First-principles data

## YPtP (F-43m)
PET-OMAD-S (machine-learned potential) results
formation energy: -1.08 eV/atom

## Ta2VWC2 (P3m1)
revPBE results
formation energy: -0.47 eV/atom